Relaxed structures from a DFT study of these cases:
- the reaction Li* + THF(g) → Li(THF)* at a top Li atom (originally bonded to 5 F) on LiF(100)
- the reaction Li(THF)* + F* → Li vacancy + LiF(THF)(g) at a top Li atom (originally bonded to 5 F) on LiF(100)
- the reaction Li* + F* → Li vacancy + LiF(g) at a top Li atom (originally bonded to 5 F) on LiF(100)
- the reaction Li* + F* + THF(g) → Li vacancy + LiF(THF)(g) at a top Li atom (originally bonded to 5 F) on LiF(100)
- the etch reaction LiF(s) + THF(g) → LiF(THF)(g) of bulk LiF (Fm-3m)
- a top Li atom (originally bonded to 5 F) carrying 1 THF on LiF(100)

They can include metastable forms and reference structures, such as a clean host or a free molecule. Learned potentials proposed many of the starting structures, and made any amorphous part.

A slab (C4F75H8Li75O), relaxed in r2SCAN+rVV10 with the first 60 atoms held:
163
Lattice="11.5842 0 0 -5.4514 10.2214 0 0 0 27.5" pbc="T T F"
F 0 0 6
F 2.726 0.682 6
F 5.452 1.363 6
F 8.177 2.044 6
F -0.681 2.726 6
F 2.045 3.407 6
F 4.77 4.088 6
F 7.496 4.77 6
F -1.363 5.451 6
F 1.363 6.133 6
F 4.089 6.814 6
F 6.814 7.496 6
F -2.044 8.177 6
F 0.682 8.859 6
F 3.407 9.54 6
Li 7.155 0.34 6.057
Li 9.881 1.022 6.057
Li 1.022 1.703 6.057
Li 3.748 2.385 6.057
Li 6.473 3.066 6.057
Li 9.199 3.748 6.058
Li 0.341 4.429 6.057
Li 3.066 5.111 6.057
Li 5.792 5.792 6.057
Li -3.066 6.473 6.057
Li -0.341 7.155 6.058
Li 2.385 7.836 6.057
Li 5.111 8.518 6.057
Li -3.748 9.199 6.057
Li -1.022 9.881 6.058
Li 0 0 7.998
F 7.155 0.341 8.009
Li 2.725 0.681 7.998
F 9.881 1.022 8.008
Li 5.451 1.363 7.999
F 1.023 1.704 8.008
Li 8.177 2.044 7.998
F 3.748 2.385 8.009
Li -0.682 2.725 7.998
F 6.474 3.067 8.008
Li 2.044 3.407 7.998
F 9.2 3.748 8.008
Li 4.77 4.088 7.998
F 0.341 4.429 8.008
Li 7.495 4.77 7.998
F 3.067 5.111 8.009
Li -1.363 5.451 7.998
F 5.793 5.792 8.008
Li 1.363 6.133 7.998
F -3.066 6.474 8.008
Li 4.088 6.814 7.998
F -0.34 7.155 8.008
Li 6.814 7.495 7.998
F 2.385 7.837 8.009
Li -2.045 8.177 7.998
F 5.111 8.518 8.008
Li 0.681 8.858 7.998
F -3.747 9.199 8.008
Li 3.407 9.54 7.998
F -1.022 9.881 8.008
F 0 0 9.995
Li 7.155 0.341 9.993
F 2.726 0.682 9.995
Li 9.881 1.021 9.993
F 5.451 1.361 9.995
Li 1.023 1.703 9.992
F 8.177 2.043 9.994
Li 3.75 2.389 9.994
F -0.681 2.725 9.994
Li 6.472 3.069 9.994
F 2.044 3.407 9.995
Li 9.196 3.749 9.993
F 4.77 4.088 9.995
Li 0.342 4.43 9.992
F 7.497 4.77 9.994
Li 3.07 5.112 9.996
F -1.361 5.452 9.994
Li 5.792 5.793 10.002
F 1.363 6.133 9.996
Li -3.07 6.474 9.993
F 4.089 6.815 9.996
Li -0.34 7.155 9.992
F 6.815 7.496 9.996
Li 2.389 7.834 9.997
F -2.043 8.178 9.994
Li 5.112 8.514 9.997
F 0.682 8.859 9.996
Li -3.75 9.196 9.995
F 3.408 9.541 9.996
Li -1.022 9.881 9.992
F 7.154 0.342 11.982
Li 2.724 0.681 11.983
F 9.88 1.023 11.981
Li 5.451 1.364 11.985
F 1.021 1.704 11.981
Li 8.179 2.044 11.983
F 3.747 2.384 11.979
Li -0.679 2.725 11.986
F 6.475 3.062 11.976
Li 2.046 3.41 11.987
F 9.204 3.745 11.975
Li 4.78 4.112 12.005
F 0.34 4.429 11.981
Li 7.476 4.781 12.002
F 3.064 5.109 11.982
Li -1.362 5.45 11.982
F 5.794 5.791 11.985
Li 1.367 6.135 11.989
F -3.062 6.475 11.976
Li 4.108 6.803 12.011
F -0.342 7.155 11.982
Li 6.799 7.477 12.006
F 2.383 7.839 11.98
Li -2.046 8.178 11.985
F 5.111 8.522 11.982
Li 0.683 8.858 11.988
F -3.746 9.201 11.978
Li 3.407 9.536 11.989
F -1.023 9.881 11.983
Li 6.132 10.218 11.987
Li 7.156 0.338 13.927
Li 9.881 1.02 13.926
Li 1.02 1.705 13.926
Li 3.743 2.383 13.912
Li 6.479 3.07 13.899
Li 9.204 3.745 13.907
Li 0.344 4.43 13.926
Li 3.071 5.12 13.928
Li -3.066 6.467 13.899
Li -0.339 7.156 13.927
Li 2.388 7.834 13.928
Li 5.104 8.511 13.928
Li -3.749 9.205 13.912
Li -1.021 9.88 13.926
F 0 0.002 13.995
F 2.726 0.681 13.991
F 5.453 1.366 13.999
F 8.178 2.045 13.999
F -0.683 2.727 13.993
F 2.042 3.406 13.995
F 4.761 4.069 13.991
F 7.524 4.753 13.974
F -1.363 5.451 14
F 1.358 6.132 13.992
F 4.07 6.826 13.982
F 6.827 7.513 13.989
F -2.046 8.175 14
F 0.679 8.86 13.993
F 3.405 9.545 13.993
Li 5.787 5.796 14.181
H 5.235 3.8 16.293
O 5.907 5.727 16.263
H 7.276 7.24 16.29
H 7.609 3.368 16.367
H -2.795 5.362 16.358
C 5.816 4.465 16.93
C 6.972 6.412 16.928
C 7.265 4.023 17.168
C 8.055 5.353 17.164
H 5.288 4.605 17.883
H 6.598 6.808 17.882
H 7.365 3.48 18.108
H 8.585 5.529 18.1

A slab (C4F75H8Li75O), relaxed in r2SCAN+rVV10 with the first 60 atoms held:
163
Lattice="11.5842 0 0 -5.4514 10.2214 0 0 0 27.5" pbc="T T F"
F 0 0 6
F 2.726 0.682 6
F 5.452 1.363 6
F 8.177 2.044 6
F -0.681 2.726 6
F 2.045 3.407 6
F 4.77 4.088 6
F 7.496 4.77 6
F -1.363 5.451 6
F 1.363 6.133 6
F 4.089 6.814 6
F 6.814 7.496 6
F -2.044 8.177 6
F 0.682 8.859 6
F 3.407 9.54 6
Li 7.155 0.34 6.057
Li 9.881 1.022 6.057
Li 1.022 1.703 6.057
Li 3.748 2.385 6.057
Li 6.473 3.066 6.057
Li 9.199 3.748 6.058
Li 0.341 4.429 6.057
Li 3.066 5.111 6.057
Li 5.792 5.792 6.057
Li -3.066 6.473 6.057
Li -0.341 7.155 6.058
Li 2.385 7.836 6.057
Li 5.111 8.518 6.057
Li -3.748 9.199 6.057
Li -1.022 9.881 6.058
Li 0 0 7.998
F 7.155 0.341 8.009
Li 2.725 0.681 7.998
F 9.881 1.022 8.008
Li 5.451 1.363 7.999
F 1.023 1.704 8.008
Li 8.177 2.044 7.998
F 3.748 2.385 8.009
Li -0.682 2.725 7.998
F 6.474 3.067 8.008
Li 2.044 3.407 7.998
F 9.2 3.748 8.008
Li 4.77 4.088 7.998
F 0.341 4.429 8.008
Li 7.495 4.77 7.998
F 3.067 5.111 8.009
Li -1.363 5.451 7.998
F 5.793 5.792 8.008
Li 1.363 6.133 7.998
F -3.066 6.474 8.008
Li 4.088 6.814 7.998
F -0.34 7.155 8.008
Li 6.814 7.495 7.998
F 2.385 7.837 8.009
Li -2.045 8.177 7.998
F 5.111 8.518 8.008
Li 0.681 8.858 7.998
F -3.747 9.199 8.008
Li 3.407 9.54 7.998
F -1.022 9.881 8.008
F 0 0.001 9.993
Li 7.155 0.341 9.991
F 2.726 0.682 9.993
Li 9.881 1.021 9.992
F 5.451 1.362 9.993
Li 1.023 1.703 9.991
F 8.177 2.044 9.993
Li 3.749 2.388 9.993
F -0.68 2.725 9.993
Li 6.473 3.07 9.993
F 2.044 3.407 9.994
Li 9.196 3.75 9.993
F 4.77 4.089 9.994
Li 0.342 4.429 9.992
F 7.496 4.77 9.994
Li 3.07 5.112 9.994
F -1.362 5.452 9.993
Li 5.792 5.792 10
F 1.363 6.133 9.994
Li -3.07 6.473 9.993
F 4.089 6.814 9.995
Li -0.34 7.155 9.992
F 6.814 7.496 9.995
Li 2.389 7.835 9.995
F -2.043 8.177 9.993
Li 5.111 8.514 9.994
F 0.681 8.859 9.994
Li -3.75 9.196 9.994
F 3.407 9.54 9.994
Li -1.023 9.881 9.991
F 7.154 0.342 11.979
Li 2.724 0.682 11.984
F 9.881 1.022 11.979
Li 5.45 1.363 11.983
F 1.022 1.704 11.98
Li 8.179 2.045 11.983
F 3.746 2.382 11.976
Li -0.681 2.726 11.985
F 6.474 3.062 11.974
Li 2.046 3.409 11.986
F 9.203 3.746 11.976
Li 4.778 4.109 12.001
F 0.34 4.429 11.98
Li 7.479 4.781 12.002
F 3.063 5.109 11.977
Li -1.363 5.45 11.984
F 5.794 5.791 11.988
Li 1.366 6.135 11.987
F -3.062 6.476 11.976
Li 4.105 6.805 12.005
F -0.341 7.155 11.979
Li 6.801 7.479 12.003
F 2.381 7.838 11.976
Li -2.046 8.178 11.983
F 5.11 8.522 11.979
Li 0.683 8.858 11.986
F -3.747 9.202 11.976
Li 3.408 9.536 11.986
F -1.022 9.881 11.979
Li 6.132 10.218 11.986
Li 7.157 0.339 13.924
Li 9.879 1.02 13.926
Li 1.019 1.704 13.925
Li 3.744 2.382 13.913
Li 6.473 3.065 13.901
Li 9.205 3.746 13.917
Li 0.343 4.431 13.926
Li 3.071 5.119 13.921
Li -3.066 6.475 13.906
Li -0.337 7.156 13.924
Li 2.387 7.835 13.926
Li 5.106 8.51 13.926
Li -3.748 9.203 13.914
Li -1.02 9.88 13.924
F 0 0.004 13.996
F 2.726 0.681 13.992
F 5.452 1.361 13.995
F 8.177 2.041 13.996
F -0.682 2.727 13.993
F 2.041 3.406 13.998
F 4.757 4.068 13.985
F 7.525 4.752 13.984
F -1.363 5.454 14
F 1.358 6.132 13.992
F 4.067 6.825 13.978
F 6.827 7.517 13.988
F -2.042 8.178 13.995
F 0.681 8.859 13.993
F 3.406 9.544 13.993
Li 5.783 5.794 14.146
O 5.929 5.72 16.218
H 7.99 5.808 16.342
H 6.502 3.742 16.41
H 7.117 7.349 16.548
H 4.778 4.095 16.68
C 7.108 6.289 16.791
C 5.791 4.451 16.858
C 6.133 4.703 18.33
C 7.015 5.973 18.285
H 8 5.817 18.725
H 6.648 3.849 18.77
H 6.535 6.793 18.819
H 5.228 4.882 18.911

A molecule (C4FH8LiO), relaxed in r2SCAN+rVV10:
15
C4FH8LiO
Li 2.258 0.804 -1.337
F 1.767 1.883 -2.427
O 1.093 0.201 0.03
C 0.686 -1.089 0.543
C -0.808 -0.977 0.823
C -1.243 0.122 -0.146
C -0.071 1.075 -0.072
H 1.277 -1.312 1.433
H 0.898 -1.841 -0.223
H -1.325 -1.924 0.67
H -0.98 -0.658 1.853
H -1.343 -0.271 -1.161
H -2.184 0.594 0.137
H -0.114 1.695 0.831
H 0.089 1.698 -0.954

A molecule (C4FH8LiO), relaxed in r2SCAN+rVV10:
15
C4FH8LiO
Li 2.498 1.118 0.09
F 2.261 2.711 0.072
O 1.052 -0.072 0.362
C 0.548 -1.247 -0.314
C -0.971 -1.11 -0.323
C -1.167 0.403 -0.223
C -0.064 0.79 0.737
H 0.959 -1.257 -1.328
H 0.898 -2.133 0.218
H -1.416 -1.55 -1.215
H -1.403 -1.602 0.551
H -2.155 0.683 0.141
H -1.005 0.882 -1.192
H -0.337 0.567 1.774
H 0.299 1.817 0.65
